Simulation summary

We ran r2SCAN with HSE06 band edges on Hf on Dy's site in Dy2O3 (space group Ia-3) (site 24d at 0.28 0 0.25, in the growth that favours it most) and found that its formation energy with Fermi level in mid gap is -1.72 eV.
We ran r2SCAN with HSE06 band edges on F on O's site in KAgO (space group I4/mmm) and found that its emission width at 300 K (hole capture at charge 0) is 0.50 eV.